Calculated properties

conversion of adsorbed Ru(CH₂CHCH₂)₂ and adsorbed hydrogen into adsorbed Ru(CH₂CHCH₂) and adsorbed CH₃CHCH₂ on Ru(0001) | harmonic transition-state theory on r²SCAN+rVV10//rev-vdW-DF2 (remark: the same calculation in rev-vdW-DF2 missed its lab check on barriers; the barrier may be far too high, as the path may not begin at the reactant's lowest pose) | log10 of the forward rate constant in s⁻¹ at 200 °C, per site at unit coverages -6.3 | log10 of the forward rate constant in s⁻¹ at 300 °C, per site at unit coverages -2.8 | log10 of the forward rate constant in s⁻¹ at 400 °C, per site at unit coverages -0.3 | log10 of the reverse rate constant in s⁻¹ at 300 °C, per site at unit coverages 0.6
decomposition of the NO adsorbate to N and O adatoms on rhodium (111) | harmonic transition-state theory on r²SCAN+rVV10//rev-vdW-DF2 (remark: the same calculation in rev-vdW-DF2 missed its lab check on barriers; the slab's lower magnetic state isn't used) | log10 kf(200 °C) in s⁻¹ -3.0 | log10 kf(300 °C) in s⁻¹ -0.2 | log10 kf(400 °C) in s⁻¹ 1.7 | log10 of the reverse rate constant in s⁻¹ at 300 °C, per site at unit coverages -10.3
surface reaction CH₃CH₂OH_ads → CH₃CHOH_ads + H_ads on Mo(110) with 1.8 × 10¹⁴ cm⁻² of preadsorbed CH₂CHCHCH₂, surface cell area 1.12 nm² | harmonic transition-state theory on optB88-vdW//rev-vdW-DF2 (remark: the same calculation in rev-vdW-DF2 missed its lab check on clean surfaces' barriers) | log10 kf(200 °C) in s⁻¹ 6.3 | log10 kf(300 °C) in s⁻¹ 7.4 | log10 kf(400 °C) in s⁻¹ 8.3 | log10 of the reverse rate constant in s⁻¹ at 300 °C, per site at unit coverages 3.4
surface reaction CH₂CCHCH_ads → C₂H₂_ads + CH₂C_ads over Ir(111) | harmonic transition-state theory on rev-vdW-DF2 (remark: this method missed its lab check on barriers) | log10 kf(200 °C) in s⁻¹ 2.8 | log10 kf(300 °C) in s⁻¹ 4.7 | log10 kf(400 °C) in s⁻¹ 6.0 | log10 of the reverse rate constant in s⁻¹ at 300 °C, per site at unit coverages 1.7